{"compound": "low-density a-InGaZnO₄ (ρ = 5.24 g/cm³)", "system": "O atom (bonded to 1 In, 2 Ga and 1 Zn; 3.07 Å from the defect) at interstitial H (charge -1; as a hydroxyl; nearest metals Zn at 2.5 Å, In at 2.7 Å, In at 2.9 Å, Zn at 3.0 Å and In at 3.4 Å)", "method": "HSE06 on r2SCAN geometries", "remark": "such values missed their lab check; a learned potential made the glass; the structure isn't a minimum in HSE06; it may ionize in a larger cell; metals trap two of the electrons, and in HSE06 such forms are almost never as stable as charge +1; the sign means little, as η is near 1", "¹⁷O quadrupole coupling constant (C_Q) [MHz]": -3.01}